DFT results

- C$_{22}$H$_{12}$N$_{2}$ (space group P2$_{1}$/c): r2SCAN+rVV10 volume 10 Å³/atom